gas-phase dissociative ionization e⁻ + Rh(hfac)(CO) → Rh(hfac) + CO⁺ + 2 e⁻, hfac: hexafluoroacetylacetonato
functional: ωB97M-V//ωB97X-D3(BJ)
remark: not checked against measurements; a ground state's spin is unsure
0 K thermochemical threshold energy: 16.09 eV

aqueous half-reaction [Cu(NH3)3(H2O)2]²⁺ + e⁻ ⇌ [Cu(NH3)3(H2O)]⁺ + H2O
functional: PBE0-D3(BJ)/SMD//B3LYP-D4 with 12 explicit outer waters
remark: the method's mean absolute error on like measurements is 0.19 V
standard reduction potential vs. SHE: -0.05 V